Computed values

LuPt2Si (space group P6_3/mmc, No. 194) | GGA-PBEsol | enthalpy of formation: -1.10 eV per atom
wurtz-stannite Cu2HgSiSe4 | HSE06 with spin-orbit coupling | E_g,dir − E_g (HSE06+SOC): 0.00 eV | HSE06 band gap reduction due to spin-orbit coupling: 0.05 eV
LiCaVO4 (space group Cmcm), temperature: 300 | Boltzmann equation in r2SCAN | average κ_L (r2SCAN, 300 K): 5.4 W/m-K | r2SCAN BTE phonon thermal conductivity κ_ph in the direction of poorest heat conduction at 300 K: 4.39 W/m-K | max-to-min anisotropy ratio of the phonon thermal conductivity at 300 K from r²SCAN BTE calculations: 1.36 | mean ratio of phonon line width to phonon frequency at 300 K (DFT-BTE, r2SCAN): 3.7 % | ratio of coherence conductivity κ_c to total lattice thermal conductivity κ_L at 300 K (BTE with the r2SCAN functional): 8 %
Bf-TiB | r²SCAN | density: 4.60 g/cm^3 | energy above the lowest-energy combination of other phases: 5 meV per atom | cohesive energy: 6.33 eV per atom | density of states at the Fermi energy: 0.46 per eV per atom; vs experimental value: TiB (Pnma): density = 4.5 g/cm³, cohesive energy = 279 kcal/mol (298 K)
Li2SnCl6 (space group P-31m) | r2SCANh | calculated E_gap: 3.40 eV
NaZnNi2O4 (space group C2/m, No. 12) | r²SCAN | density: 5.91 g/cm^3 | energy above the lowest-energy combination of other phases: 39 meV per atom | cohesive energy: 4.27 eV per atom
LaTh2 (space group I4/mmm, No. 139) | r²SCAN | net magnetic moment μ: 0.00 μ_B/atom
eta-carbide Mo3Mn3C | r²SCAN | enthalpy of formation: -0.05 eV per atom
MgCdSn2O6 (space group R3, No. 146) | HSE | enthalpy of formation: -1.77 eV per atom
chalcopyrite CaGeN2 | r2SCAN, Reuss's bound at 300 K | r2SCAN Reuss-averaged bulk modulus at 300 K: 106.1 GPa
InBr (space group Cmcm, No. 63) | the Wannier-Mott model (on r2SCAN's masses and permittivity) | Wannier-Mott exciton binding energy: 0.043 eV | exciton radius in the hydrogenic Wannier-Mott model: 24.8 Å
Li2PtAl (space group F-43m, No. 216) | r²SCAN | integrated solar absorptance A_sol of an optically flat surface: 20 % | plasmonic quality factor −ε_1/ε_2 at 633 nm: 2.46 | reflectivity at 633 nm: 84 % | daylight transmittance at a film thickness of 10 nm: 42 % | polarization contrast in reflectance at 633 nm: 0 points | middle principal plasma frequency normalised by the highest: 1